Simulation summary

At the HSE06 (partly with r2SCAN force constants) + T-matrix and Boltzmann transport level, Cd on Al's site in wurtzite AlN in P63mc (charge -1, no free-carrier scattering, 1e20 defects/cm³) (remark: the same calculation in r2SCAN missed its lab check on dopants that give free carriers; from a small supercell, whose images affect the defect strongly) shows a mean phonon-defect scattering rate from the mass change alone (2 THz) of 1.6 ns⁻¹, a mean phonon-defect scattering rate from the mass change alone (3 THz) of 14 ns⁻¹, a mean phonon-defect scattering rate from the mass change alone (4 THz) of 120 ns⁻¹, a mean phonon-defect scattering rate from the mass change alone (6 THz) of 150 ns⁻¹, a mean phonon-defect scattering rate from the mass change alone (8 THz) of 60 ns⁻¹ and a mean phonon-defect scattering rate from the mass change alone (12 THz) of 68 ns⁻¹. At the r2SCAN+rVV10 level, the reaction [C2H3O2]* + HfCp2Me2 → Me* + [C2H3O2]Hf(C5H5)2Me* (HfCp2Me2 = bis(cyclopentadienyl)dimethylhafnium) at a full inhibitor layer of acetic acid (bound by AcOH + OH* → C2H3O2* + H2O; 6.7 per nm²), less one molecule per cell, on amorphous HfO$_2$ with 6.7×10¹⁴ OH/cm² (1.19 nm² supercell) (remark: not checked against measurements; one patch of a glass that a learned potential made) shows a reaction energy (from the separated reactants to the adsorbed products) of 0.53 eV. At the PBEsol ΔSCF on HSE06 geometries level, a C atom (bonded to 2 H at 1.08 to 1.10 Å and 2 Si at 1.94 to 1.98 Å; bonded to the added H; 0.7 Å into the amorphous SiO2 from the interface at the Si face (0001) of 4H-SiC) at interstitial H (charge +1; 1.6 Å into the amorphous SiO2 from the interface at the Si face (0001) of 4H-SiC) in a stack of 4H-SiC with a nitrided SiO$_2$ dielectric on its polar faces (remark: atoms' shifts narrowly missed their lab check; one small model of the interface) shows a core-level C 1s binding-energy shift (relative to the same atom without the defect) of 0.35 eV, an initial-state part of the C 1s shift (relative to the same atom without the defect) of -0.14 eV and a final-state (screening) part of the C 1s shift (relative to the same atom without the defect) of 0.49 eV. According to HSE06, HfNiSi in Pnma (r2SCAN structure, axes b < a < c) (remark: its Fermi surface is small, so slight doping could change this greatly) has a ballistic conductance per area (across the (001) plane) of 0.0423 ×10¹⁵ S/m², a ballistic conductance per area (across the (100) plane) of 0.0387 ×10¹⁵ S/m², a ballistic conductance per area (across the (010) plane) of 0.0605 ×10¹⁵ S/m², a ballistic conductance per area (across the (110) plane) of 0.0575 ×10¹⁵ S/m², a ballistic conductance per area (across the (101) plane) of 0.0434 ×10¹⁵ S/m² and a ballistic conductance per area (across the (011) plane) of 0.0580 ×10¹⁵ S/m². According to r2SCAN on HSE06 geometries, a hafnium-for-indium substitution next to a vacancy on the zinc sublattice in InGaZnO$_4$ (IGZO) in P2/m (Ga and Zn ordered in rows, charge 0, spin 1/2, on the In site with 6 O at a mean 2.19 Å, about C1 symmetry, nucleus: O with 1 Hf at 2.00 Å and 2 In at 2.11 Å, 3.06 Å from the atom with the most spin) (remark: this charge is never the stable one; in a test radical the isotropic part was over 25% off the all-electron value) has an isotropic ¹⁷O hyperfine coupling a of -11.0 MHz and an axial ¹⁷O hyperfine coupling b (A∥ = a + 2b) of -7.63 MHz. According to RPBE//r2SCAN+rVV10, the etch step (*Si)2(*SiF)SiF + H2O(g) → (*Si)2SiF(OH) + *SiHF (H2O breaking the Si-Si dimer bond) on F/Si(100)-(2×1) with F-Si-Si-F dimers (1.18 nm² surface cell) (remark: r2SCAN+rVV10 missed its lab check on barriers) has an activation barrier (from the adsorbed state) of 1.17 eV, a transition-state energy (relative to the separated reactants) of 1.16 eV and a reverse barrier of 1.67 eV. According to RPBE-D3//r2SCAN+rVV10, SiH4 adsorbed on bare rutile SnO2(110) (coverage 0.78 per nm², intact) (remark: not checked against measurements; depends on the slab's thickness; at best metastable, as a reacted form is lower in r2SCAN+rVV10) has an adsorption energy (negative if bound) of -0.42 eV. According to r2SCAN+rVV10//rev-vdW-DF2, the reaction Ru(hfac)2* → Ru(hfac)* + hfac* on Ru(0001) (hfac: hexafluoroacetylacetonate) (remark: the same calculation in rev-vdW-DF2 missed its lab check) has an activation barrier from the adsorbed reactant of 1.18 eV. At the HSE06//r2SCAN+rVV10 level, α-cristobalite SiO$_2$(101) with 4.9 ≡Si-OH per nm² (one OH per surface Si bearing it) (1.63 nm² surface cell) shows a highest occupied level of the slab's upper half (relative to vacuum) of -9.19 eV and a lowest unoccupied level of the slab's upper half (relative to vacuum) of -1.40 eV. At the RPBE level, Mo_2/θ-TaN(0001) with 1 ML NH occupying the next N sites (unreacted with the surface) (remark: the same calculation in r2SCAN+rVV10 missed its lab check; rests on an intact structure that is metastable against reacting with the surface; an idealized termination) shows an energy of the heaped or upright form less the flat-lying form of -0.55 eV. According to ωB97M-V//ωB97X-D3(BJ), the gas-phase reaction HfCpCl3 + cyclo[OSiH2OSiH2] → Hf(OSiH2OSiH2(cyclo[CHCHCHCHCH]))Cl3 (second reactant: a molecular model of a siloxane ring of two Si; surface modeled: silica) (remark: not checked against measurements) has a reaction enthalpy at 298 K of -45.9 kJ/mol, a Gibbs energy of reaction at 100 °C and 1 bar of 12.0 kJ/mol, a Gibbs energy of reaction at 200 °C and 1 bar of 29.0 kJ/mol, a Gibbs energy of reaction at 300 °C and 1 bar of 46.1 kJ/mol and a Gibbs energy of reaction at 400 °C and 1 bar of 63.2 kJ/mol. According to PBEsol + Boltzmann transport with a constant mean free path, LiPdH (lithium palladium hydride) in P4/mmm (r2SCAN lattice parameters and atomic positions) (remark: the same calculation in r2SCAN missed its lab check) has an apparent carrier density from the size of the mean Hall coefficient at 295 K of 6.75 ×10²² cm⁻³ and a Hall mobility at 295 K per nm of mean free path of 0.631 cm²/(V s).